Within DFT-PBE, a (11-20)-oriented surface of InAlPAs (R3m, #160) (thickness t = 16.3 Å) is found to have an E_vac − E_VBM of 4.98 eV.
A (110)-oriented surface of hawleyite (CdS) (thickness t = 8.4 Å) was studied in PW91, where its E_vac − E_VBM equals 6.06 eV. Experimentally, CdS (phase not stated) has an ionisation energy of 6.7 eV (single crystal, (110) face, 1x1 surface).
A (110)-oriented surface of chalcopyrite CdGeAs2 (I-42d, #122) (thickness t = 4.2 Å) was studied in DFT-PBEsol, where its E_vac − E_VBM equals 5.36 eV.
A (11-20)-oriented surface of ScTlS2 (P6_3/mmc, #194) (thickness t = 9.3 Å) was studied in DFT (LDA), where its E_vac − E_VBM equals 4.56 eV.
A (100)-oriented surface of Mg3SSe2 (I-4m2, #119) (thickness t = 4.1 Å) was studied in DFT-r2SCAN, where its E_vac − E_VBM equals 6.40 eV.
Within DFT (LDA), the (100) surface of SnGe (Pmma) (10.8 Å film, hydrogen-capped) is found to have an E_vac − E_VBM of 4.49 eV.
Within DFT-PBE, the (100) surface of MgHg2Te3 (I-4m2) (4.6 Å film) is found to have an E_vac − E_VBM of 5.27 eV.
Within HSE06@PBE, a 2D slab of BiSb3Se6 (Cm, #8) (2 layers thick) is found to have an E_vac − E_VBM of 5.54 eV.